| crystal | system | theory | remark | ΔG⦵ at 25 °C [kJ/mol] |
|---|---|---|---|---|
| aqueous conversion of [Y(C4H4O6)(H2O)5]⁺ (dodecahedral, singlet, ligand bound by 1 alcohol OH and 2 carboxyl O, protonated at alcohol O and coordinated alcohol O) to [Y(C4H4O6)(H2O)6]⁺ (dodecahedral, singlet, ligand bound by 1 alcohol OH and 1 carboxyl O, protonated at alcohol O and coordinated alcohol O) | balanced by liquid water; ligand, in any protonation state: L-tartrate | ωB97M-V/SMD//B3LYP-D4 with no outer waters | not checked against measurements | 29.1 |
| the aqueous conversion of [Sb(H3SiO4)(OH)2(H2O)] (seesaw, singlet, ligand bound by 1 O, protonated at O ×3) to [Sb(H3SiO4)(OH)2] (trigonal pyramidal, singlet, ligand bound by 1 O, protonated at O ×3) | balanced by liquid water; ligand, in any protonation state: silicate | ωB97M-V/SMD//B3LYP-D4 with no outer waters | not checked against measurements | -9.9 |
| aqueous conversion of [InI(H2O)5]²⁺ (octahedral, singlet) to [InI(H2O)6]²⁺ (pentagonal bipyramidal, singlet) | water in the balanced reaction taken as liquid | LC-ωPBE-D3(BJ)/SMD//B3LYP-D4 with no outer waters | not checked against measurements | 24.2 |
| aqueous conversion of [Zn(C3H10N2)(H2O)4]²⁺ (octahedral, singlet, ligand bound by 2 amine N) to [Zn(C3H10N2)(H2O)3]²⁺ (trigonal bipyramidal, singlet, ligand bound by 2 amine N) | balanced by liquid water; ligand, in any protonation state: 1,3-diaminopropane | ωB97M-V/SMD//B3LYP-D4 with no outer waters | not checked against measurements | 1.2 |
| the aqueous conversion of [InBr(H2O)5]²⁺ (octahedral, singlet) to [InBr(H2O)6]²⁺ (pentagonal bipyramidal, singlet) | balanced by liquid water | LC-ωPBE-D3(BJ)/SMD//B3LYP-D4 with no outer waters | not checked against measurements | 24.4 |
| the aqueous conversion of [VO(C6H5O2)(OH)2] (tetrahedral, singlet, ligand bound by 1 phenolic O, protonated at phenolic O) to [VO(C6H4O2)(OH)(H2O)2] (octahedral, singlet, ligand bound by 2 phenolic O) | balanced by liquid water; ligand, in any protonation state: catecholate | PBE0-D3(BJ)/SMD//B3LYP-D4 with no outer waters | not checked against measurements | 27.7 |
| aqueous conversion of [MoO3(H3SiO4)]⁻ (tetrahedral, singlet, ligand bound by 1 O, protonated at O ×3) to [MoO3(H3SiO4)(H2O)]⁻ (trigonal bipyramidal, singlet, ligand bound by 1 O, protonated at O ×3) | balanced by liquid water; ligand, in any protonation state: silicate | ωB97M-V/SMD//B3LYP-D4 with no outer waters | not checked against measurements | 20.4 |
| the aqueous conversion of [TiO(C2F3O2)(OH)(H2O)3] (distorted octahedral, singlet, ligand bound by 1 carboxyl O) to [TiO(C2F3O2)(OH)(H2O)2] (square pyramidal, singlet, ligand bound by 1 carboxyl O) | balanced by liquid water; ligand, in any protonation state: trifluoroacetate | LC-ωPBE-D3(BJ)/SMD//B3LYP-D4 with no outer waters | not checked against measurements | -1.5 |
| the aqueous conversion of [FeCl3(OH)]⁻ (tetrahedral, sextet) to [FeCl3(OH)(H2O)]⁻ (trigonal bipyramidal, sextet) | balanced by liquid water | LC-ωPBE-D3(BJ)/SMD//B3LYP-D4 with no outer waters | not checked against measurements | 25.3 |
| aqueous conversion of [Al(C4H2O4)(H2O)4]⁺ (octahedral, singlet, ligand bound by 2 carboxyl O) to [Al(C4H2O4)(H2O)5]⁺ (octahedral, singlet, ligand bound by 1 carboxyl O) | balanced by liquid water; ligand, in any protonation state: maleate | r²SCAN-D4/SMD//B3LYP-D4 with no outer waters | not checked against measurements | 1.5 |
| the aqueous conversion of [Co(C4H5O6)(H2O)4]⁺ (octahedral, quartet, ligand bound by 1 alcohol OH and 1 carboxyl O, protonated at alcohol O, carboxyl O and coordinated alcohol O) to [Co(C4H5O6)(H2O)5]⁺ (octahedral, quartet, ligand bound by 1 carboxyl O, protonated at alcohol O ×2 and carboxyl O) | balanced by liquid water; ligand, in any protonation state: L-tartrate | LC-ωPBE-D3(BJ)/SMD//B3LYP-D4 with no outer waters | not checked against measurements | 14.3 |
| aqueous conversion of [Ce(OH)(H2O)7]³⁺ (dodecahedral, singlet) to [Ce(OH)(H2O)8]³⁺ (capped square antiprismatic, singlet) | water in the balanced reaction taken as liquid | ωB97M-V/SMD//B3LYP-D4 with 12 explicit outer waters and a learned potential's vibrations | not checked against measurements; unsure by about 10 kJ/mol | 13.0 |
| aqueous conversion of [Sb(HPO4)(OH)2(H2O)]⁻ (seesaw, singlet, ligand bound by 1 phosphoryl O, protonated at phosphoryl O) to [Sb(H2PO4)(OH)3]⁻ (seesaw, singlet, ligand bound by 1 phosphoryl O, protonated at phosphoryl O ×2) | balanced by liquid water; ligand, in any protonation state: phosphate | r²SCAN-D4/SMD//B3LYP-D4 with no outer waters | not checked against measurements | -4.0 |
| aqueous conversion of [MoO2(C2H4NO2)(C2H5NO2)(OH)] (distorted octahedral, singlet, ligand bound by 1 amine N and 2 carboxyl O, protonated at amine N) to [MoO2(C2H5NO2)2(OH)2] (octahedral, singlet, ligand bound by 2 carboxyl O, protonated at amine N ×2) | balanced by liquid water; ligand, in any protonation state: glycinate | r²SCAN-D4/SMD//B3LYP-D4 with no outer waters | not checked against measurements | 27.0 |
| aqueous conversion of [TeO2(OH)]⁻ (trigonal pyramidal, singlet) to [Te(OH)5]⁻ (square pyramidal, singlet) | water in the balanced reaction taken as liquid | LC-ωPBE-D3(BJ)/SMD//B3LYP-D4 with no outer waters | not checked against measurements | 47.1 |
| aqueous conversion of [ZnCl3(H2O)]⁻ (tetrahedral, singlet) to [ZnCl3]⁻ (trigonal planar, singlet) | water in the balanced reaction taken as liquid | LC-ωPBE-D3(BJ)/SMD//B3LYP-D4 with no outer waters | not checked against measurements | 15.3 |
| the aqueous conversion of [Zn(C5H7O2)(OH)(H2O)3] (octahedral, singlet, ligand bound by 2 carbonyl O) to [Zn(C5H7O2)(OH)(H2O)2] (trigonal bipyramidal, singlet, ligand bound by 2 carbonyl O) | balanced by liquid water; ligand, in any protonation state: acetylacetonate | LC-ωPBE-D3(BJ)/SMD//B3LYP-D4 with no outer waters | not checked against measurements | -11.4 |
| aqueous conversion of [Ga(C2H7NO)(H2O)4]³⁺ (octahedral, singlet, ligand bound by 1 alcohol OH and 1 amine N, protonated at coordinated alcohol O) to [Ga(C2H8NO)(OH)(H2O)4]³⁺ (octahedral, singlet, ligand bound by 1 alcohol OH, protonated at amine N and coordinated alcohol O) | balanced by liquid water; ligand, in any protonation state: ethanolamine | PBE0-D3(BJ)/SMD//B3LYP-D4 with no outer waters | not checked against measurements | 4.0 |
| the aqueous conversion of [MoO3(H3SiO4)2(H2O)]²⁻ (distorted octahedral, singlet, ligand bound by 2 O, protonated at O ×6) to [MoO2(H3SiO4)2(OH)2]²⁻ (octahedral, singlet, ligand bound by 2 O, protonated at O ×6) | balanced by liquid water; ligand, in any protonation state: silicate | LC-ωPBE-D3(BJ)/SMD//B3LYP-D4 with no outer waters | not checked against measurements | 8.2 |
| aqueous conversion of [Zr(C6H5O7)(OH)(H2O)4] (square antiprismatic, singlet, ligand bound by 1 alcohol O and 2 carboxyl O, protonated at carboxyl O) to [Zr(C6H6O7)(OH)2(H2O)] (octahedral, singlet, ligand bound by 1 alcohol OH and 2 carboxyl O, protonated at carboxyl O and coordinated alcohol O) | balanced by liquid water; ligand, in any protonation state: citrate | ωB97M-V/SMD//B3LYP-D4 with no outer waters | not checked against measurements | -1.8 |
| aqueous conversion of [Ce(C2H4O2)(OH)(H2O)7]³⁺ (capped square antiprismatic, singlet, ligand bound by 1 carboxyl O, protonated at carboxyl O) to [Ce(C2H4O2)(OH)(H2O)6]³⁺ (square antiprismatic, singlet, ligand bound by 1 carboxyl O, protonated at carboxyl O) | balanced by liquid water; ligand, in any protonation state: acetate | LC-ωPBE-D3(BJ)/SMD//B3LYP-D4 with no outer waters | not checked against measurements | 0.0 |
| the aqueous conversion of [Ta(H2NSO3)(OH)4(H2O)] (distorted octahedral, singlet, ligand bound by 1 sulfuryl O) to [Ta(H2NSO3)(OH)4] (octahedral, singlet, ligand bound by 1 amide N and 1 sulfuryl O) | balanced by liquid water; ligand, in any protonation state: sulfamate | PBE0-D3(BJ)/SMD//B3LYP-D4 with no outer waters | not checked against measurements | 14.5 |
| the aqueous conversion of [Pb(NH3)4(H2O)]²⁺ (roughly square pyramidal, singlet) to [Pb(NH3)4]²⁺ (seesaw, singlet) | balanced by liquid water | ωB97M-V/SMD//B3LYP-D4 with no outer waters | not checked against measurements | -6.4 |
| aqueous conversion of [TaO(C2H4NO2)2(OH)(H2O)] (distorted pentagonal bipyramidal, singlet, ligand bound by 2 amine N and 2 carboxyl O) to [TaO(C2H4NO2)2(OH)] (octahedral, singlet, ligand bound by 2 amine N and 2 carboxyl O) | balanced by liquid water; ligand, in any protonation state: glycinate | LC-ωPBE-D3(BJ)/SMD//B3LYP-D4 with no outer waters | not checked against measurements | 9.2 |